First-principles data

Compound	Symmetry	Theory	Remark	Mixing energy relative to AgTlSe₂ and AgTlTe₂ in the R3̄m structure [meV atom⁻¹]
Ag₃Tl₃Te₅Se	No. 8	DFT (LDA)	doubtful: it includes the strain energy of another functional's geometry	3.193
Ag₃Tl₃Te₄Se₂	No. 12	r2SCAN+SOC	doubtful: it includes the strain energy of another functional's geometry	3.510